- a-InGaZnO₄ at a low density of 5.24 g/cm³, O atom (bonded to 1 In and 2 Ga; 3.10 Å from the defect) at interstitial H (charge +1; as a hydroxyl; nearest metals Ga at 2.4 Å, Ga at 2.5 Å, Ga at 2.5 Å, Ga at 2.6 Å and Zn at 2.8 Å): HSE06 on r²SCAN geometries (remark: such values missed their lab check; a learned potential made the glass; the sign means little, as η is near 1) C_Q(¹⁷O) 4.64 MHz
- clean Cu(111) surface, Cl atom (bonded to 3 Cu of the surface) of the adsorbed product of the step MoOCl4 → MoOCl3* + Cl*, adsorption density 1.14 nm⁻²: r²SCAN ΔSCF on r²SCAN+rVV10 geometries (remark: its lab check passed, but had no case like this; may be in another magnetic state; the product may have lower forms) Cl 2p3/2 BE (vs. E_F, one-point calibration to experiment) 198.10 eV
- gas-phase reaction Mo(iPr-amd)3 + H2 → MoH(iPr-amd)2 + HiPr-amd, iPr-amd: N,N'-diisopropylacetamidinato: transition-state theory on ωB97M-V//PBE0-D3(BJ) (remark: not checked against measurements; the saddle lies below the separated products; oxidative addition wasn't searched) common logarithm of the pseudo-unimolecular rate constant in s⁻¹ at 200 °C with the co-reactant at 100 Pa -8.0, common logarithm of the pseudo-unimolecular rate constant in s⁻¹ at 300 °C with the co-reactant at 100 Pa -6.0, common logarithm of the pseudo-unimolecular rate constant in s⁻¹ at 400 °C with the co-reactant at 100 Pa -4.5
- argutite (germanium(IV) oxide), pair made of a vacant O site and a Si-for-Ge substitution (VO–SiGe), charge +2, atom: Ge with 5 O at 1.77 to 1.87 Å, 2.1 Å from the defect: r²SCAN ΔSCF (remark: such values missed their lab check) Ge 2p core-electron binding energy shift (ΔCEBE) relative to the pristine lattice 1.00 eV, Ge 2p initial-state CLS vs. defect-free bulk 1.08 eV, final-state contribution to the Ge 2p core-level shift relative to the perfect crystal -0.08 eV
- cassiterite (tin(IV) oxide), Fe-for-Sn substitution (FeSn), charge +1, spin 3/2, about D2h symmetry, nucleus: Sn with 6 O at 2.05 to 2.12 Å, 3.69 Å from the atom with the most spin, mean of 4 alike: DD-PBE0 on HSE06 geometries (remark: the ground state is unsure) Voronoi spin population of the atom 0.002 electrons
- aqueous-phase reaction between NH₃ and Si(OH)(OSiH₃)₃ forming Si(NH₂)(OSiH₃)₃ and H₂O, 1 mol dm⁻³ in pure water, undissociated forms, no explicit solvent: ωB97M-V/C-PCM//B3LYP-D4 (remark: checked against only a few measurements) ΔG at 25 °C 50.6 kJ mol⁻¹
- Mg in place of Hf at the 180° domain wall on (010) in polar orthorhombic (Pca21) Hf0.5Zr0.5O2, with the tetragonal pattern reversed and the polar layers in register, which is locally Pbca, cations ordered in planes that alternate along c, charge -2, defect at (0, 0, 0) of the non-polar parent's cell, one defect per 53 Å² of wall, wall moving with oxygen crossing the cation plane: r²SCAN on r²SCAN+rVV10 geometries (remark: not checked against measurements; uncorrected for its images' field, which can attract the wall) domain-wall step barrier through the defect, easier direction 0.911 eV, harder-direction activation barrier for a domain-wall step across the defect 0.960 eV, E_a for domain-wall motion past the defect (overall, easy direction) 0.927 eV, overall energy barrier for the domain wall to pass the defect, harder direction 0.960 eV
- gaseous NiCl2(NMe3), name: dichloro(trimethylamine)nickel: binary-encounter-Bethe (BEB) theory on Hartree-Fock orbitals with an ωB97M-V threshold (remark: not checked against measurements; its ionization threshold is unsure; Hartree-Fock's electronic state may differ from DFT's) electron-impact TICS at 70 eV 18.5 Å², electron-impact TICS at 100 eV 18.3 Å², electron-impact TICS at 200 eV 14.9 Å², electron-impact TICS at 500 eV 9.03 Å², electron-impact TICS at 1000 eV 5.57 Å²
- reaction cyclo[C(CCH3)CCHCHCH]* → cyclo[CCCHCHCH]* + CH3C* on Si-terminated CoSi2(111): optB88-vdW//rev-vdW-DF2 (remark: not checked against measurements) reaction energy for separately adsorbed reactants and products 0.83 eV
- amorphous In-Ga-Zn oxide (In:Ga:Zn = 1:2:1), Zn atom (neighbours O at 1.96, 2.00 and 2.00 Å; H at 1.64 Å; nearest metal Zn at 2.89 Å; 1.64 Å from the defect) at an O vacancy holding two H (charge 0; as two H on metals; the missing O was bonded to 1 Ga and 3 Zn; nearest metals Zn at 1.7 Å, Zn at 1.9 Å, Zn at 1.9 Å, Ga at 2.4 Å and In at 3.5 Å): r²SCAN ΔSCF (remark: not checked against measurements; a learned potential made the glass; includes a lasting rearrangement of the glass) zinc 2p core-level binding energy minus its mean value in the film without defects 0.49 eV
- dissociative ionization of gaseous CFClBrI into CFBrI + Cl⁺ + 2 e⁻ by electron impact: ωB97M-V//ωB97X-D3(BJ) 0 K thermochemical threshold energy 16.18 eV
- MoCl₅ adsorbed on the clean RuAl(110) surface, molecular adsorption, coverage 1.00 nm⁻²: rev-vdW-DF2 (remark: the same calculation in r2SCAN+rVV10 missed its lab check; at best metastable, as a reacted form is lower in r2SCAN+rVV10) adsorption energy (negative if bound) -4.54 eV
- Li-Cu-Sn compound Li₂CuSn [F-43m], r2SCAN-relaxed structure: r²SCAN + SOC Fermi velocity averaged over the Fermi surface 10.4 ×10⁵ m/s
- otherwise unpassivated GaN(10-10) surface, reaction NH3(g) + H* → NH2* + H2(g) (exchange with a surface group; the molecule's H atom bonds to the surface group's H atom, and the rest of the molecule stays on the surface) at a surface Ga atom, periodic surface cell, 1.32 nm²: r²SCAN+rVV10 Bader charge on the reacting Ga atom in the transition state 1.66 e, Bader charge on the reacting N atom in the transition state -1.28 e
- amorphous HfO2 with 6.7 OH per nm², reaction O-H* + Hf(MeCp)2Me2 → O-Hf(MeCp)Me2* + MeCpH (Hf(MeCp)2Me2 = dimethylbis(methylcyclopentadienyl)hafnium) at a full inhibitor layer of aniline (bound by aniline + OH* → C6H6N* + H2O; 4.2 per nm²), 1.19 nm² cell: HSE06-D3(BJ)//r²SCAN+rVV10 (remark: not checked against measurements; from a constrained structure, not a true saddle; one patch of a glass that a learned potential made) TS energy relative to separated reactants 5.99 eV, ΔE_TS = E_TS(with inhibitor) − E_TS(without inhibitor), best site on each surface 6.15 eV
- lutetium monosilicide [Cmcm], vacant Si site (VSi): RPBE + transition-state theory with r²SCAN vibrations (remark: the same calculation in r2SCAN missed its lab check on diffusion in compounds) log10(D_defect,c / cm² s⁻¹) at 300 °C -8.8
- tungsten silicide, ledge along [1-11] on the (110)-oriented surface, C11b structure, unreconstructed, one layer high, from the vicinal (2 1 -1) surface with terraces 5.9 Å wide, third lowest-energy edge termination in PBEsol at midway chemical potentials, whose least coordinated atom is W with 5 neighbours, with 1 fewer Si atom per period than the crystal and its terraces would have: DFT-PBEsol step relaxation energy per period (unrelaxed minus relaxed) 203 meV, number of extra broken bonds per step period relative to the terraces (3.13 Å cutoff) 4, step-edge repeat length 4.52 Å, height of the surface step 2.27 Å
- (10-10) face of AlN with all outermost Al singly NH₂-terminated and all outermost N singly H-terminated, reaction N-AlMe2* + NH2 → N-AlMe(CH2)* + NH3 (hydrogen abstraction by a radical; following N-H* + AlMe3 → N-AlMe2* + CH4; the grafted Al is bonded to one N and one NH2 of the surface), slab area 0.93 nm² per cell: RPBE//r²SCAN+rVV10 (remark: not checked against measurements) barrier height ΔE‡ referenced to the adsorbed reactant state 0.12 eV, E_TS relative to the separated reactants 0.13 eV, transition-state energy relative to the adsorbed products 0.63 eV, overall ΔE‡ including the desorption step (greatest rise from any state to any that follows it) 0.13 eV
- CH3C(CH2)N adsorbed on Co(0001): optB88-vdW//rev-vdW-DF2 (remark: the same calculation in rev-vdW-DF2 missed its lab check) ΔE_f (vs. CH₄(g), NH₃(g), H₂(g)) 2.23 eV
- the reaction C2H5* → CH3* + CH2* on Mo(110): RPBE//rev-vdW-DF2 (remark: not checked against measurements) reaction energy for separately adsorbed reactants and products -0.28 eV
- polar orthorhombic (space group No. 29) HfO₂ co-substituted with Gd (6.25% of cation sites) and Sc (6.25% of cation sites) plus compensating O-site vacancies (3.12% of O sites), zero external stress, single Hf₂₈Gd₂Sc₂O₆₂ SQS cell, concerted ferroelectric switching by O migration across the cation layers via Pbcm: DFT (LDA) (remark: not checked against measurements) polarization switching barrier 158.5 meV per formula unit, ΔE between final and initial polarization states, E_final − E_initial, with dopants kept on their original sites -2.6 meV per formula unit, P_sp (half the switching charge along c) 69.5 μC cm⁻²
- In-Ga-Zn oxide (amorphous, 3:1:2 metal atomic ratio), In atom (neighbours O at 2.02, 2.04, 2.05 and 2.08 Å; nearest metal Zn at 3.01 Å; 3.99 Å from the defect) at an O vacancy (charge +1; the missing O was bonded to 1 In, 2 Ga and 1 Zn; nearest metals In at 1.8 Å, Ga at 2.1 Å, Zn at 2.1 Å, Ga at 2.2 Å and In at 3.8 Å): HSE06 on r²SCAN geometries (remark: a learned potential made the glass; it may ionize in a larger cell; this form is never the stable one in HSE06) s-like net spin within the atom's PAW radius 0.003 electrons, n_p↑ − n_p↓ within the atomic PAW sphere 0.001 electrons, local d spin magnetization in the PAW sphere 0.000 electrons
- surface reaction SiFI₃* → SiFI₂* + I* on the Si-terminated IrSi(011) surface (axes b < a < c): harmonic transition-state theory on optB88-vdW//rev-vdW-DF2 (remark: the same calculation in rev-vdW-DF2 missed its lab check on barriers; no saddle, as the path falls straight to the products) lg(k_fwd/s⁻¹) at 200 °C 12.5, lg(k_fwd/s⁻¹) at 300 °C 12.5, lg(k_fwd/s⁻¹) at 400 °C 12.4, 300 °C reverse rate constant per site at unit coverages, log10(k/s⁻¹) -3.2, log10 of the fraction of gas-phase collisions with the surface that lead to reaction at 300 °C 0.0
- Si(OH)₃–NHBH₂ + H2O (aqueous Si–N cleavage, SiBN cluster model), microsolvated by 3 additional waters, in pure water, associative channel: LC-ωPBE-D3(BJ)/SMD//B3LYP-D4 (remark: this method missed its lab check; ωB97M-V's Si-N barriers are far below those from measured etch rates) overall free-energy barrier ΔG‡ (25 °C, largest climb from the reactants or any earlier minimum) 109.4 kJ mol⁻¹, log10 of the per-bond transition state theory rate in s⁻¹ at 25 °C in pure H2O -6.4
- aqueous equilibrium [Ca(H2O)9]²⁺ + C2H4O7P2⁴⁻ ⇌ [Ca(C2H4O7P2)(H2O)4]²⁻ + 5 H2O, ligand, in any protonation state: 1-hydroxyethane-1,1-diphosphonate: PBE0-D3(BJ)/SMD//B3LYP-D4 with no outer waters (remark: the same calculation in ωB97M-V/SMD missed its lab check; the method's mean absolute error on like measurements is 8.8 log units) log stability constant (log₁₀ K) at 25 °C 27.6
- isolated neutral Ne–Ba atom pair, lowest state found, head-on (180° c.m. scattering), c.m. energies: scalar-relativistic CCSD(T) (remark: not checked against measurements) r_min(E = 1 eV) 2.248 Å, r_min(E = 3 eV) 1.942 Å, r_min(E = 10 eV) 1.611 Å, r_min(E = 30 eV) 1.294 Å, r_min(E = 100 eV) 0.985 Å, r_min(E = 300 eV) 0.753 Å
- indium monophosphide, Au-for-In substitution (AuIn), spin-polarized, total moment 2 μB at charge state 0 and 1 μB at charge state -1: DD-r²SCAN + one-dimensional multiphonon theory with HSE06 coupling (remark: the spin is unsure; from an extrapolated curve; other routes probably dominate; such values missed their lab check badly, and real capture can be far faster) hole trapping cross-section at 300 K, direct multiphonon mechanism, trap charge -1 before capture 4.2e-17 cm²
- 10-cation-layer free-standing (110) slab of NaCl-type MgO (Fm-3m), 2×2 surface unit cell, area 50 Å², H₂O adsorbed on both sides, 1 on each: r²SCAN on r²SCAN+rVV10 geometries (remark: the same calculation in r2SCAN+rVV10 missed its lab check) γ_surf (mean of both faces, relative to the crystal and free H2O at 0 K) 1.68 J/m², adsorption energy per H₂O relative to the bare film (negative if favorable) -2.584 eV
- Al diffusing along the Cu(111)/TiN(111) CSL interface (N termination), 4:3 lattice match, 30° rotation, strains of -2.4% and -2.4% in TiN: DFT-PBEsol (remark: the same calculation in r2SCAN missed its lab check; an idealized interface) energy of substitutional Al relative to the lowest-energy Al configuration there 0.00 eV, ΔE(Al_Cu–V_Cu) vs. the lowest-energy Al configuration there 0.28 eV
- H interstitial in 2:1:1 (In:Ga:Zn) amorphous In-Ga-Zn oxide, E_F at the CBM, referenced to ½H₂: DFT-HSE06 (remark: a learned potential made the glass; not checked against measurements) site-to-site variation (standard deviation) of ΔH_f for the defect with charge +1 0.24 eV, SD over sites of the formation energy E_f in the -1 charge state (non-hydride configurations excluded at -1) 0.24 eV
- gaseous InMe(PH3), name: methyl(phosphine)indium: PBE0-D3(BJ)//ωB97X-D3(BJ) (remark: not checked against measurements) vertical ionization potential 7.01 eV, IE_ad 6.69 eV
- interstitial Cu in amorphous TiO₂, net charge +2, Fermi energy at midgap, cell average over ground-state sites: r²SCAN+rVV10 on r²SCAN geometries (remark: not checked against measurements; a learned potential made the glass) incorporation energy with respect to bulk Cu -0.92 eV, formation energy with μ_Cu set to the energy of an isolated Cu atom -5.06 eV